With r2SCAN+rVV10, we obtain for Mo(C6H6)2 on am-Al2O3 with a surface OH concentration of 7.2×10¹⁴ cm⁻² (non-dissociative adsorption, θ = 0.90 nm⁻²) (remark: not checked against measurements; one small patch, and a learned potential made the glass; the surface is metastable, as it has a lower form) a ΔE_ads (negative means binding) of -0.93 eV. Calculations on EtNH2 adsorbed on Si(100)-(2×1), with one OH and one H on each dimer, and every OH on the same side of the row (non-dissociative adsorption, θ = 0.85 nm⁻²) with ωB97M-V//r2SCAN+rVV10 (remark: not checked against measurements) yield a ΔE_ads (negative means binding) of -0.77 eV.